Calculated properties

At the SevenNet-l3i5 (machine-learned potential) level, the (001) surface of NaRuBi2O6 [P21/c] (4.0 Å film) (remark: not the ground state) shows a surface energy γ of 0.62 J m⁻².